Within rev-vdW-DF2, Mo(cyclo[CCHCHCHCH])Cp adsorbed on Mo(110) is found to have a shortest Mo_ads–Mo_surf distance of 2.58 Å, a smallest bond length between C of the adsorbate and Mo of the surface of 2.13 Å, a maximum Mo-C bond length within the adsorbate of 2.37 Å and a maximum C-C bond length within the adsorbate of 1.48 Å. Within rev-vdW-DF2, surface-bound MoO2(NH)Br on (001)-oriented, Mo/N-terminated beta-phase Mo2N (remark: the program warned about an electronic state) is found to have a shortest Mo_ads–Mo_surf distance of 2.72 Å, a smallest bond length between Br of the adsorbate and Mo of the surface of 2.61 Å, a smallest bond length between N of the adsorbate and Mo of the surface of 1.96 Å, a smallest bond length between O of the adsorbate and Mo of the surface of 1.92 Å, a Mo–Br bond length in the adsorbate of 2.77 Å and a Mo–N bond length in the adsorbate of 1.98 Å.